Calculated properties

orthorhombic Zn3Mg2SeS4 [Cmc2_1] was studied in DD-RSH-CAM with spin-orbit coupling, where its calculated electronic band gap equals 4.30 eV. tetragonal SnZnLi2Te4 [I-42m] was studied in HSE06 hybrid DFT, where its calculated electronic band gap equals 1.39 eV. Within HSE06 hybrid DFT, tetragonal PdLa2BaO5 [P4/mbm] is found to have a calculated electronic band gap of 4.30 eV. Within HSE06 hybrid DFT, ZnAl2Se2S2 [C2] is found to have a calculated electronic band gap of 3.47 eV. tetragonal Gd4Te7 [P-4m2] was studied in HSE06 hybrid DFT, where its calculated electronic band gap equals 0.00 eV. Within HSE06 hybrid DFT, scheelite-type ZrGeO4 is found to have a calculated electronic band gap of 5.75 eV. orthorhombic AuY2Te [Cmcm] was studied in r²SCAN+rVV10, where its calculated electronic band gap equals 0.00 eV. Within DD-r²SCANH with spin-orbit coupling, monoclinic Y2GeO5 [C2/c] is found to have a calculated electronic band gap of 7.24 eV.